Calculated properties

Crystal, Symmetry, Case, Theory, Specific surface energy [J m⁻²]
trigonal LaMgAuP2 (lanthanum magnesium gold phosphide), "P3m1, No. 156", (10-12) surface, r²SCAN, 0.70
orthorhombic ZrMnGe (zirconium manganese germanide), "Pnma, No. 62", (001) surface, r²SCAN, 2.02
tetragonal Fe-Ir compound Fe4Ir, "I4/m, No. 87", (130) surface, r²SCAN, 2.69
hexagonal Ta5Ge3B, "P6_3/mcm, No. 193", (21-30) surface, r²SCAN, 2.08
orthorhombic KPb3Te4 (potassium lead telluride), "Cmmm, No. 65", (201) surface, r²SCAN+rVV10, 0.28
anti-Th3P4-type La4Sb3, -, (310) surface, r²SCAN+rVV10, 1.03
monoclinic Mn-Ir compound MnIr2, "Cm, No. 8", (001) surface, r²SCAN, 2.53
orthorhombic W-Cr compound W3Cr5, "Amm2, No. 38", "(211) surface, spin-restricted", GGA-PBEsol, 3.69